crystal & space group & system & theory & compression modulus [GPa] \\
\hline
Ag5BiO5 & C2/m & - & MACE-MPA-0 (machine-learned potential) & 53 \\
CoCuAl & P3m1, trigonal & - & EAM (force field) & 88 \\
Cs$_2$CdSbH & P2$_1$/m, monoclinic & - & PET-OMat-S (machine-learned potential) & 11 \\
Fr$_3$CuAg$_2$Bi$_2$ & P$\bar{1}$, triclinic & P$\bar{1}$ ordered phase, 33% dissimilar pairs & PET-MAD-S 1.6 (machine-learned potential) & 18 \\
NbRu$_4$Al & F$\bar{4}$3m, cubic & - & r²SCAN & 252 \\
CrRu$_3$ & Pm$\bar{3}$m, cubic & - & MACE-MPA-0 (machine-learned potential) & 266 \\
Mn2Cd5Ga & Pbam & on the lattice of Mn2Zn5Ga & PET-OMat-S (machine-learned potential) & 292 \\
MoIr5Si4 & P4/mmm & - & GGA-PBEsol & 292 \\